crystal; space group; system; functional; mean atomic volume [Å³/atom]
Ti6NiAl; #200; +1% biaxial strain in the (001) plane; MEAM (force field); 16.5